DFT results

[DD-PBE0 on HSE06 geometries] HfZrO4 in Pc, Al_{Hf}, polar orthorhombic phase, Hf and Zr in alternate (001) planes, charge 0, spin 1/2, about C1 symmetry, nucleus: Al with 6 O at 1.90 to 2.00 Å, part of the defect, 1.97 Å from the atom with the most spin (remark: a lower, rearranged state exists): ²⁷Al CQ = 3.21 MHz, net spin within the atom's Voronoi cell = -0.008 electrons
[r2SCAN] hcp Ru(0001) with an ordered adlayer of one O atom per two primitive surface cells, p(2×1) pattern, 13 Å² surface cell (remark: the layer's order was imposed): mean length of the Ru–O bonds joining the added atoms to the substrate = 1.99 Å
[LC-ωPBE-D3(BJ)/SMD//B3LYP-D4] aqueous cleavage of the P-O bond of [PH(O)2-OCH2CH3]⁻ by acid hydrolysis with H3O⁺, 3 additional explicit water molecules, 1 M etchant, direct pathway without adduct formation (remark: this method missed its lab check): Gibbs free energy of association of the separated reactants into the reactant complex at 25 °C = 1.5 kJ mol⁻¹, free-energy barrier from the separated reactants for forming one P–O bond and cleaving another P–O bond with 2 hydrogen transfers at 25 °C = 113.6 kJ mol⁻¹, free energy of the product complex with respect to the isolated reactants at 25 °C = -11.9 kJ mol⁻¹
[rev-vdW-DF2] CH2C(CH)O adsorbed on the (111) facet of NiSi2 with Si as the terminating layer (remark: this method missed its lab check): formation energy relative to CH4(g), H2O(g) and H2(g) = 3.16 eV
[r2SCAN+rVV10] tetragonal (P42/nmc) Hf0.5Zr0.5O2 with Se on 3.12% of the anion sites, σ = 0, single SQS configuration, Hf16Zr16O62Se2 (remark: the tetragonal cell is distorted, and is tetragonal only on average): average volume per cation = 34.72 Å3
[HSE06 on r2SCAN geometries] InGaZnO4 in the amorphous phase, In atom (bonded to 6 O at 2.09 to 2.38 Å), quenched, defect-free, sample ID 5 (remark: such values missed their lab check, which had only other elements; a learned potential made the glass): C_Q (e²qQ/h) of ¹¹⁵In = 283 MHz
[transition-state theory on r2SCAN+rVV10] amorphous Si3N4 surface with 4.3 NH2 nm⁻² and 4.3 NH nm⁻², HfCl4 adsorbed on a full inhibitor layer of benzotriazole (bound by benzotriazole + NH2* → C6H4N3* + NH3; 3.4 per nm²), less one molecule per cell,, slab cell with a surface area of 1.16 nm² (remark: not checked against measurements; one patch of a glass that a learned potential made; the slab has a lower form; with estimated vibrations): Arrhenius activation energy Ea,des for desorption of the intact molecule, T = 250 °C = 1.30 eV, log10 of the pre-exponential factor for molecular desorption in s⁻¹ at 250 °C = 18.8, log10 k_des (k_des in s⁻¹) for desorption of the intact molecule at 150 °C = 3.4, log10 k_des (k_des in s⁻¹) for desorption of the intact molecule at 250 °C = 6.3, log10 k_des (k_des in s⁻¹) for desorption of the intact molecule at 350 °C = 8.3
[r2SCAN+rVV10] perovskite SrHfO3 with 2 Ba for Sr in 8 formula units, one quasi-random cell, stress-free, space group P21/m (remark: not checked against measurements): mean barium–ligand distance = 2.851 Å, shortest bond distance involving barium = 2.653 Å, Ba effective coordination number = 10.1, max. Ba displacement from ideal site = 0.06 Å, mean strontium–ligand distance = 2.742 Å, shortest bond distance involving strontium = 2.549 Å
[PBEsol (partly with r2SCAN force constants) + T-matrix and Boltzmann transport] B3 AlAs, Sb_{Al}, 1 × 10²⁰ neutral defects per cubic centimeter (remark: the same calculation in r2SCAN missed its lab check; from a small supercell, whose images affect the defect strongly): lattice thermal conductivity reduction at 300 K = 71 %, 1/κ_defective − 1/κ_pristine at 300 K = 34 m K/kW
[HSE06] SiO2 on Si(001) (model 3), O atom (bonded to 2 Si at 1.61 to 1.62 Å with an angle of 136°; 5.3 Å into the amorphous SiO2 from the interface) in a stack (remark: one small model of the interface): q_IAO(O) in the ground state = -0.92 e
[harmonic transition-state theory on RPBE//rev-vdW-DF2] elementary step cyclo[C(CHCH2)CHCHCHCHCH]* + O* -> cyclo[C(CHCH)CHCHCHCHCH]* + OH* on the Mo(111) surface: log₁₀(k1/s⁻¹), forward step, per site with θ = 1 for each adsorbed reactant, T = 200 °C = 4.2, log₁₀(k1/s⁻¹), forward step, per site with θ = 1 for each adsorbed reactant, T = 300 °C = 5.7, log₁₀(k1/s⁻¹), forward step, per site with θ = 1 for each adsorbed reactant, T = 400 °C = 6.8, log10 of the backward rate constant in site⁻¹ s⁻¹ at 300 °C and unit coverages = 9.7
[HSE06 on r2SCAN+rVV10 geometries] Sn-doped orthorhombic Pbcn ZrO2 with 25% of cation sites doped, σ = 0, single SQS configuration, Zr24Sn8O64 (remark: not checked against measurements): energy referenced to the polar Pca21 structure = -46.9 meV per formula unit